Formula; Case; Method; Remark; Segregation energy from a substitutional site in bulk TiSi2 (negative if bound) (most stable site) [eV]
Ta_Si at the (131) twin boundary in C54 TiSi₂; one solute atom per 0.73 nm², with a the shortest axis and c the longest; RPBE; not checked against measurements; -0.95
Ni in place of Ti at the coincidence-lattice heterointerface of C54 TiSi₂(001) and a graphene bilayer; one solute atom per 0.59 nm², matched at 1:4 surface cells, rotated by 0.1°, graphene strained by -2.8% and -3.4%, with a the shortest axis and c the longest; r²SCAN+rVV10; "not checked against measurements; an idealized interface, with no sites tried inside the graphene"; -1.48